Calculated properties

Q: What does r²SCAN+rVV10 give for the (111) surface plane of Sn$_{3}$In$_{8}$Zn$_{4}$MoSb$_{15}$Te (No. 6)?
A: The surface formation energy is 0.66 J/m².

Task: estimate the r²SCAN+U+rVV10 result for the (001) surface of BiCu2O3 (P21/m).
Answer: surface formation energy 0.30 J/m²

Task: estimate the DFT (r2SCAN) result for the (0001) surface plane of Zr$_{3}$HfScC$_{4}$Sb (No. 186).
Answer: surface formation energy 1.21 J/m²

Task: estimate the r²SCAN+rVV10 result for the (21-30) surface plane of LaTeF (No. 194).
Answer: surface formation energy 0.77 J/m²

Task: estimate the DFT (r2SCAN) result for the (0001) surface of CaThPd6B (R3m).
Answer: surface formation energy 1.24 J/m²

Q: What does DFT (r2SCAN) give for the (100) surface plane of PdCd$_{15}$Te$_{15}$ (No. 31)?
A: The surface formation energy is 0.24 J/m².

Task: estimate the DFT (r2SCAN) result for the (100) surface of ZnSc2Se4 (Fd-3m) (remark: may be polar).
Answer: surface formation energy 0.64 J/m²

Q: What does r²SCAN+rVV10 give for the (321) surface of Hf3Ti3Os8Sn2 (Pm-3m)?
A: The surface formation energy is 3.12 J/m².

Task: estimate the DFT (r2SCAN) result for the (0001) surface of BaIr2O6 (P-31m).
Answer: surface formation energy 0.73 J/m²

Q: What does r²SCAN+U+rVV10 give for the (001) surface plane of Cu(HSO$_{4}$)$_{2}$ (copper(II) bisulfate) (No. 14)?
A: The surface formation energy is 0.38 J/m².

Q: What does r²SCAN+rVV10 give for the (02-21) surface of GeTe2 (P-3m1)?
A: The surface formation energy is 0.29 J/m².

Task: estimate the r²SCAN+D4 result for the (100) surface of Nb3Te2Br4 (P-1).
Answer: surface formation energy 0.19 J/m²

Task: estimate the DFT (r2SCAN) result for the (102) surface plane of TiAlAcSrO$_{6}$ (No. 129).
Answer: surface formation energy 1.39 J/m²

Q: What does DFT (r2SCAN) give for the (100) surface of Y3Ni11 (Fm-3m)?
A: The surface formation energy is 1.65 J/m².

Task: estimate the DFT (r2SCAN) result for the (10-1) surface plane of Rb$_{2}$SiBr$_{4}$ (No. 11).
Answer: surface formation energy 0.09 J/m²

Task: estimate the DFT (r2SCAN) result for the (112) surface plane of WTa$_{2}$Rb$_{2}$TeO$_{12}$ (No. 12).
Answer: surface formation energy 1.14 J/m²

Task: estimate the DFT (r2SCAN) result for the (-122) surface of Hg8Cd7PdO16 (P-1).
Answer: surface formation energy 0.50 J/m²

Q: What does DFT (r2SCAN) give for the (021) surface plane of Mo$_{3}$Ta$_{2}$Mg$_{2}$N$_{8}$ (No. 63) (remark: may be polar)?
A: The surface formation energy is 2.71 J/m².

Task: estimate the DFT (r2SCAN) result for the (101) surface plane of Ga$_{4}$CuLi$_{3}$S$_{8}$ (No. 81).
Answer: surface formation energy 0.59 J/m²

Task: estimate the DFT (r2SCAN) result for the (112) surface plane of Mo$_{3}$Zr$_{2}$C$_{5}$ (No. 63).
Answer: surface formation energy 2.54 J/m²

Q: What does DFT (r2SCAN) give for the (10-10) surface of BaPtO3 (P63/mmc)?
A: The surface formation energy is 0.78 J/m².

Task: estimate the DFT (r2SCAN) result for the (10-12) surface plane of Pt$_{3}$Ho$_{7}$ (No. 186).
Answer: surface formation energy 1.13 J/m²

Q: What does DFT (r2SCAN) give for the (001) surface of BaLaHf2N4 (P4mm)?
A: The surface formation energy is 0.59 J/m².

Q: What does DFT (r2SCAN) give for the (1-30) surface of Co9Ga8Sb2 (P-1)?
A: The surface formation energy is 1.15 J/m².

Task: estimate the DFT (r2SCAN) result for the (20-21) surface plane of WZrC$_{2}$ (No. 194).
Answer: surface formation energy 2.86 J/m²

Task: estimate the DFT (r2SCAN) result for the (001) surface plane of InMo$_{4}$B$_{4}$ (No. 71).
Answer: surface formation energy 0.95 J/m²

Task: estimate the DFT (r2SCAN) result for the (201) surface plane of Al$_{8}$Zn$_{3}$Mo$_{4}$Si (No. 123).
Answer: surface formation energy 1.68 J/m²

Task: estimate the r²SCAN+rVV10 result for the (11-1) surface plane of HgPb$_{7}$Cs$_{8}$Br$_{24}$ (No. 2).
Answer: surface formation energy 0.28 J/m²

Q: What does DFT (r2SCAN) give for the (130) surface plane of ZrGeSi (No. 63)?
A: The surface formation energy is 1.43 J/m².

Q: What does DFT (r2SCAN) give for the (110) surface plane of CoLaSi (No. 198) (NM calculation)?
A: The surface formation energy is 1.29 J/m².

Task: estimate the DFT (r2SCAN) result for the (100) surface plane of KAlC$_{2}$N$_{4}$ (No. 118).
Answer: surface formation energy 0.47 J/m²

Task: estimate the DFT (r2SCAN) result for the (211) surface of Gd2Ge2O7 (Fd-3m).
Answer: surface formation energy 1.74 J/m²